Simulation summary

formula  symmetry  case  functional  result
LiGeTaO<sub>5</sub>  C2/c  +1.2% uniaxial strain along [010]  PBEsol  maximum distance from O to its first-shell neighbors 1.983 angstrom; mean transverse normal strain -0.222 %
β-Y<sub>2</sub>Si<sub>2</sub>O<sub>7</sub>  -  +0.75% biaxial strain in the (100) plane  PBEsol  maximum distance from O to its first-shell neighbors 1.646 angstrom; out-of-plane strain ε<sub>⊥</sub> for the (100) orientation -0.648 %
TiRu<sub>3</sub>O<sub>8</sub>  P2/m  -2% biaxial strain in the (001) plane  PBEsol  maximum distance from O to its first-shell neighbors 1.981 angstrom; out-of-plane strain ε<sub>⊥</sub> for the (001) orientation 2.998 %
gamma-WO<sub>3</sub>  -  +1% uniaxial strain along [100]  PBE  maximum distance from O to its first-shell neighbors 1.922 angstrom; mean transverse normal strain -0.314 %
YScTa2O8  C2  +1.5% biaxial strain in the (001) plane  PBE  maximum distance from O to its first-shell neighbors 1.971 angstrom; out-of-plane strain ε<sub>⊥</sub> for the (001) orientation -1.339 %
KLaTi2O6  Amm2  +2% biaxial strain in the (001) plane  PBEsol  maximum distance from O to its first-shell neighbors 2.047 angstrom; out-of-plane strain ε<sub>⊥</sub> for the (001) orientation -1.249 %
Th2S3-type Ti2O3  Pnma  +3% biaxial strain in the (001) plane  PBE  maximum distance from O to its first-shell neighbors 2.245 angstrom; out-of-plane strain ε<sub>⊥</sub> for the (001) orientation -2.211 %
ordered Sn<sub>0.75</sub>Si<sub>0.25</sub>O<sub>2</sub>  Immm  +2.25% biaxial strain in the (001) plane  PBEsol  maximum distance from O to its first-shell neighbors 2.077 angstrom; out-of-plane strain ε<sub>⊥</sub> for the (001) orientation -1.049 %
BaTiO3  Amm2  +1% biaxial strain in the (001) plane  PBE  maximum distance from O to its first-shell neighbors 2.025 angstrom; out-of-plane strain ε<sub>⊥</sub> for the (001) orientation -0.462 %
Nb3WO8  C2/m  -2.25% biaxial strain in the (001) plane  r2SCAN  maximum distance from O to its first-shell neighbors 2.084 angstrom; out-of-plane strain ε<sub>⊥</sub> for the (001) orientation 2.511 %
ordered Mg<sub>0.5</sub>Zn<sub>0.5</sub>O  Pmn2<sub>1</sub>  +1% uniaxial strain along [010]  PBE  maximum distance from O to its first-shell neighbors 2.055 angstrom; mean transverse normal strain -0.359 %
MnSiCO  Cm  +0.75% biaxial strain in the (001) plane  PBE  maximum distance from O to its first-shell neighbors 1.765 angstrom; out-of-plane strain ε<sub>⊥</sub> for the (001) orientation -0.351 %
MgCd<sub>2</sub>Zn<sub>3</sub>O<sub>6</sub>  Cm  at 10 GPa  r2SCAN  maximum distance from O to its first-shell neighbors 2.172 angstrom; change in cell volume -6.521 %
LiTiWO<sub>5</sub>  Amm2  +1.5% uniaxial strain along [001]  PBEsol  maximum distance from O to its first-shell neighbors 2.119 angstrom; mean transverse normal strain -0.398 %
titanite (CaTiSiO<sub>5</sub>)  C2/c  +1.5% biaxial strain in the (100) plane  PBEsol  maximum distance from O to its first-shell neighbors 1.889 angstrom; out-of-plane strain ε<sub>⊥</sub> for the (100) orientation -0.578 %
HfV<sub>2</sub>O<sub>6</sub>  C222  -1% biaxial strain in the (100) plane  PBE  maximum distance from O to its first-shell neighbors 1.946 angstrom; out-of-plane strain ε<sub>⊥</sub> for the (100) orientation 1.321 %